Simulation summary

crystal  space group  functional  remark  mixing enthalpy with respect to P3121 GeO2 and P3121 GeSe2 [meV/atom]
Ge3Se2O4  P1  DFT (r2SCAN)  doubtful: the cell and its end members may not have kept one structure  69.33